DFT results

a collision-limit estimate on CCSD(T)//PBE0-D3(BJ) run on the gas-phase reaction AuMe3(py) → AuMe3 + pyridine, py: pyridine (remark: not checked against measurements) finished: log10 of an upper bound on the high-pressure rate constant in s⁻¹ (200 °C) = 5.4, log10 of an upper bound on the high-pressure rate constant in s⁻¹ (300 °C) = 7.8, log10 of an upper bound on the high-pressure rate constant in s⁻¹ (400 °C) = 9.5
PBEsol on rescaled r²SCAN geometries (VASP) run on CSi (#186), nitrogen occupying the silicon site at a single Shockley fault with (3,1) stacking on the (0001) plane, 4H polytype, Zhdanov numbers counted towards the Si face, charge +1 (remark: not checked against measurements; uncertain by about 0.005 eV from the potential step across the fault) finished: segregation energy (on the site nearest the fault plane, negative if bound, from the bulk's cubic site, from the side of the polar fault on which the guest's energy is lower) = 0.074 eV, segregation energy (on the lowest site near the fault, negative if bound, from the bulk's cubic site, from the side of the polar fault on which the guest's energy is lower) = -0.014 eV
B2GP-PLYP-D3(BJ)//ωB97X-D3(BJ) run on gas-phase dissociation YCl3(OMe2) → YCl3 + Me2O (remark: not checked against measurements) finished: bond dissociation energy at 0 K = 1.52 eV
ωB97M-V without VV10//ωB97X-D3(BJ) run on gaseous Ru(CO)4(PMe3), name: tetracarbonyl(trimethylphosphine)ruthenium (remark: not checked against measurements) finished: mean static electronic polarizability = 23.7 Å³
optB88-vdW//r²SCAN+rVV10 run on clean (0001) facet of Ru, reaction [C3H7O]* + Ru(EtCp)2 → EtCp* + [C3H7O]Ru(EtCp) (Ru(EtCp)2 = bis(ethylcyclopentadienyl)ruthenium) at a full inhibitor layer of isopropanol (bound by iPrOH → C3H7O* + ½ H2; 3.8 per nm²), 1.57 nm² cell (remark: not checked against measurements; from a constrained structure, not a true saddle; the products lie above the transition state; the top may be a constrained point on the way into the layer) finished: transition-state energy (relative to the separated reactants) = 1.53 eV
HSE06 on r²SCAN+rVV10 geometries run on Zn₀.₆₇Mg₀.₃₃O:Be (8.33 cat%), layered hexagonal structure with the layers fixed flat, stress-free, one quasi-random Zn28Mg16Be4O48 cell (remark: this method missed its lab check) finished: computed band gap (counting any defect levels) = 3.4 eV
DFT (r2SCAN) run on Zn-site-doped InGaZnO₄ (R3m, Sb/(Sb + Zn) = 6.25 at.%, N_Sb = 7.7×10²⁰ cm⁻³), crystal with Ga and Zn in separate layers, periodic array of neutral dopants, at the undoped r2SCAN lattice, site symmetry m, no spin-orbit coupling (remark: the same calculation in HSE06 missed its lab check) finished: rise of the absorption edge (undoped host with as many electrons in rigid bands) = 1.005 eV, optical effective mass (undoped host with as many electrons in rigid bands) = 0.391 m_e, unscreened plasma energy (undoped host with as many electrons in rigid bands) = 1.64 eV
rev-vdW-DF2 run on reaction Mo(N(CH3)2)4(g) + 4 (CH3)2NNH2(g) → Mo(s) + 4 CH3NCH2(g) + 8 HCN(g) + 14 H2(g) (remark: this method missed its lab check, putting depositions too far uphill) finished: electronic reaction energy = 15.34 eV, reaction free energy with each gas at 1 bar (200 °C) = -2.42 eV, reaction free energy with each gas at 1 bar (300 °C) = -5.35 eV, reaction free energy with each gas at 1 bar (400 °C) = -8.31 eV